Calculated properties

formula & space group & method & remark & mixing energy relative to Hf4Ti3IrSi8 and Hf4Zr3IrSi8 in the Pm structure [meV per atom] \\
\hline
Hf4Zr2TiIrSi8 & Pm & r2SCAN+SOC & doubtful: it includes the strain energy of another functional's geometry & 8.452 \\